formula, symmetry, method, formation energy [eV per atom]
Zr₃C, P3m1, r²SCAN, -0.53
Mg2HgO3, P3m1, r2SCAN+rVV10, -2.00
SiB₁₀P₁₀, I4₁md, PBEsol, -0.39
VCuRb₂O₄, F-43m, r²SCAN, -1.92